First-principles data

r²SCAN predicts that Y2NiPt (Pmc21) has a calculated E_g of 0.0 eV. HSE06 gives rhombohedral CsK2Ag3Bi2 (No. 166) a calculated E_g of 1.4 eV. HSE06 gives triclinic MgCoCl4·8H2O (No. 2) a calculated E_g of 4.9 eV. HSE06 predicts that monoclinic C2H8NO5P (No. 14) has a calculated E_g of 7.0 eV. r2SCAN+rVV10 gives monoclinic K2VP2S7 (No. 12) a calculated E_g of 0.8 eV. r²SCAN gives tetragonal VFeRh2 (No. 123) a calculated E_g of 0.0 eV. r²SCAN gives Pd8Bi2P (Immm) a calculated E_g of 0.0 eV. HSE06 predicts that NaPbMnCl6 (C2) has a calculated E_g of 1.3 eV. r²SCAN predicts that LaSc2Au4Zn (R-3m) has a calculated E_g of 0.0 eV. r²SCAN predicts that triclinic AgGa6Al (No. 2) has a calculated E_g of 0.0 eV. GW (G0W0 from HSE06) predicts that CaLaO2(O2) (Cm) has a calculated E_g of 3.1 eV. r²SCAN predicts that monoclinic CsPdTc2O8 (No. 12) has a calculated E_g of 0.2 eV.